r2SCAN run on ScGeSe (P4/nmm), (101) facet, outermost layer Se, subsurface Ge finished: specific surface energy = 0.7 J m-2
r2SCAN with HSE06 band edges run on ZnBe3Te4 (P-43m), missing Te atom (VTe) (remark: further charges may be stable) finished: (2+/0) CTL above the VBM = 0.95 eV, (2+/0) CTL below the CBM = 1.76 eV, (0/−) CTL above the VBM = 1.71 eV, (0/−) CTL below the CBM = 1.00 eV, (−/2−) CTL above the VBM = 2.24 eV, (−/2−) CTL below the CBM = 0.47 eV
HSE06 run on Cd3ZnTe4 (I-42m), (001) facet, outermost layer a half layer of Cd, subsurface 2 Te, from the bulk band edges finished: E_vac − E_CBM = 3.8 eV
HSE06 run on gallium(III) arsenide, pair made of B replacing Ga and B replacing Ga (BGa–BGa) finished: net spin magnetic moment ms at defect charge 0 = 0 Bohr magnetons
r2SCAN with HSE06 band edges run on Li2(OH)I (Pnma), missing I atom (VI) finished: zero-phonon transition energy for hole capture by the q = 0 defect = 3.90 eV, relaxation energy for hole capture in charge state 0 = 1.02 eV, mean phonon energy ħω for hole capture at q = 0 = 48 meV, classical nonradiative hole-trapping barrier (defect charge 0 before capture) = 2.04 eV, photoluminescence peak energy for radiative recombination of a valence-band hole with the defect in charge state 0 = 2.88 eV, emission linewidth at 300 K for hole capture by the 0 charge state = 0.61 eV
HSE06 run on Si1.889Te1.111N4 (P63/m), random substitutional alloy (remark: The cell didn't keep the structure that is given, since its atoms moved up to 1.8 Å from their sites, so its values are those of a distorted form) finished: calculated band gap = 2.0 eV
HSE06 run on Cd2ZnTe2Se (Cmc21), missing Se atom (VSe) finished: (2+/0) CTL above the VBM = 0.73 eV, (2+/0) CTL below the CBM = 1.02 eV
r2SCAN+rVV10 run on Ge2SeS (Pmc21), (010) facet, outermost layer Ge, subsurface S, from the bulk band edges finished: E_vac − E_CBM = 3.6 eV
HSE06 run on polar orthorhombic hafnium dioxide (Pca21), pair made of La replacing Hf and Y replacing Hf (LaHf–YHf) (remark: the host may rearrange around La_Hf–Y_Hf(+2)) finished: net spin magnetic moment ms at defect charge +2 = 2 Bohr magnetons
r2SCAN run on HoSe2 (P4/nmm), (100) facet, outermost layer a half layer of HoSe2, subsurface HoSe2 finished: isotropic surface stress f (tensile positive) = 0.9 N/m
r2SCAN with HSE06 band edges run on Li2TaNbO6 (R3), Ti replacing Ta (TiTa) (remark: further charges may be stable) finished: unpaired-spin count for q = +3 = 0.00, unpaired-spin count for q = +2 = 1, unpaired-spin count for q = -1 = 0.00
HSE06 run on Hg2GeO4 (Fddd), interstitial Hg (remark: further charges may be stable) finished: (2+/0) CTL above the VBM = 2.03 eV, (2+/0) CTL below the CBM = 0.26 eV
r2SCAN+rVV10 with HSE06 band edges run on 2H-WS2 (P63/mmc), Tm on W's site (remark: further charges may be stable) finished: number of unpaired electrons outside 4f shells in charge state 0 = 1, number of unpaired electrons outside 4f shells in charge state -1 = 0.00
DD-RSH-CAM run on olivine magnesium orthogermanate, Li replacing Mg (LiMg), site 4a at 0 0 0 (remark: further charges may be stable) finished: (0/−) CTL above the VBM = 2.67 eV, (0/−) CTL below the CBM = 4.95 eV
r2SCAN+rVV10 run on Sn0.619Nb0.381Se2 (P-3m1), random substitutional alloy finished: E_form = -0.6 eV/atom
r2SCAN run on Ba3Cu2O5 (Immm), (114) facet, outermost layer Cu, subsurface BaO, from the bulk band edges finished: ionization potential (IP) = 3.9 eV
r2SCAN run on LaCuOTe (P4/nmm), (101) surface, ending in La over CuO, from the bulk band edges finished: ionization potential (IP) = 2.8 eV
r2SCAN+rVV10 with HSE06 band edges run on Ba6Te3SeS2 (C2/m), N replacing Te (NTe), site 4g at 0 0.34 0 finished: emission linewidth at 300 K for hole capture by the -1 charge state = 0.47 eV
r2SCAN run on CrB-type nickel monoboride, (111) facet, outermost layer B, subsurface Ni finished: isotropic surface stress f (tensile positive) = 6.0 N/m
r2SCAN with HSE06 band edges run on Sc11Nb3O24 (P1), N on O's site, site 1a at 0.59 0.66 0.62 finished: 300 K emission peak width (FWHM) for capture of a CBM electron by the 0 charge state = 0.73 eV
r2SCAN+rVV10 run on CoPd3Se8 (C2/m) finished: exfoliation energy per unit area = 36.3 meV Å⁻², energy per atom required to isolate a layer from the bulk = 143 meV atom⁻¹, exfoliation energy from a more stable stacking = 36.6 meV Å⁻², monolayer density of states at the Fermi level = 0.33 per eV per atom, monolayer work function = 5.68 eV
r2SCAN with HSE06 band edges run on Hg2ZnS3 (Cmc21), missing S atom (VS), site 8b at 0.16 0.18 0.39, in the growth that favours it most finished: formation energy with the Fermi level at midgap = 0.78 eV
HSE06 run on cubic boron nitride, pair made of Si replacing B and a missing B atom (SiB–VB) (remark: shallow levels aren't counted) finished: q_max (most positive stable charge) = 1 e, minimum stable defect charge q = -2 e
r2SCAN run on wolframite-type indium tantalate, (11-1) facet, outermost layer O, subsurface O and O, from the bulk band edges finished: E_vac − E_CBM = 3.5 eV
HSE06 run on AgSbCl6 (C2/m) finished: calculated monolayer band gap = 2.22 eV
r2SCAN run on Ge3Si (P-4m2), (001) facet, outermost layer Ge, subsurface Si, from the bulk band edges finished: E_vac − E_CBM = 4.2 eV
HSE06 run on Pr4Ga2O9 (P21/c), interstitial O (O(i)) (remark: 4f levels left out) finished: (2+/0) CTL above the VBM = 0.97 eV, (2+/0) CTL below the CBM = 4.19 eV, (0/2−) CTL above the VBM = 2.31 eV, (0/2−) CTL below the CBM = 2.84 eV
r2SCAN+rVV10 with HSE06 band edges run on SrCaMgSbAs (Cmc21), missing Ca atom (VCa), in the growth that favours it most (remark: further charges may be stable) finished: formation energy with the Fermi level at midgap = 2.25 eV
HSE06 run on LaPdSbO6 (P-31c), (10-10) facet, outermost layer a half layer of La2O4, subsurface PdSb, from the bulk band edges finished: ionization potential (IP) = 7.1 eV
r2SCAN+rVV10 with HSE06 band edges run on alpha-lanthanum(III) sulfide, missing S atom (VS), site 4c at 0.37 0.25 0.57, in the growth that favours it most (remark: further charges may be stable) finished: formation energy E_f of the defect with charge +2 for a Fermi level at the top of the valence band = -2.74 eV, formation energy E_f of the defect with charge +1 for a Fermi level at the top of the valence band = -1.09 eV, formation energy E_f of the defect with charge 0 for a Fermi level at the top of the valence band = 0.62 eV
r2SCAN run on SrPtAuSn2 (P4/nmm), (001) facet, outermost layer Pt, subsurface 2 Sn finished: E_vac − EF = 4.8 eV
r2SCAN run on beryllium metaphosphate (C2221), (100) facet, outermost layer a half layer of O, subsurface a half layer of P, 2 O, a half layer of O and Be2P finished: specific surface energy = 1.1 J m-2